Computed values

crystal  symmetry  system  theory  remark  result
Al3B2P5  R3m  -  PET-MAD-S 1.6 (machine-learned potential)  -  cell volume per atom 17.0 Å3/atom
Hf2WNi  P4/mmm  on the lattice of Ti2WNi  MS0  -  density of states within about 0.2 eV of the Fermi energy 0.725 states/eV per atom; average band velocity magnitude at E_F 4.158 10⁵ m/s
SnZnLi2SeTe3  Cm, no. 8  -  HSE06 hybrid DFT  -  electron effective mass m* 0.24 m0
AuCs2Cl  R3m, no. 160  -  r2SCAN meta-GGA  -  calculated smallest valence-to-conduction band gap at the same k-point 3.405 eV
Al2Y3La3C2  Fmmm, no. 69  -  PET-OMat-S (machine-learned potential)  -  cell volume per atom 25.7 Å3/atom
Al4Ti2Ta  I4/mmm, no. 139  -  HSE06 hybrid DFT  -  density of states within about 0.2 eV of the Fermi energy 0.388 states/eV per atom
Rh2YGeAs  I4mm, no. 107  -  DFT-LDA  doubtful: it includes the strain energy of another functional's geometry  enthalpy of formation -0.91 eV atom⁻¹
GaAsSSe3  P1  -  GW (G0W0@r2SCAN)  -  calculated smallest valence-to-conduction band gap at the same k-point 2.320 eV